Rh (Fm-3m), cleavage through a sheet of Ti on Rh sites in the (111) plane, 4.0 Ti per nm² or 1 per 4 primitive cells of the plane, neutral cell, cut between atomic planes 2.19 Å apart; RPBE on rescaled r²SCAN geometries (remark: the same calculation in r2SCAN missed its lab check; may be of another magnetic state); change in relaxed work of separation per Ti atom (bulk-to-surface segregation energy, negative if embrittling): 0.36 eV; relative change in relaxed work of separation with respect to the pure crystal: 6.2 %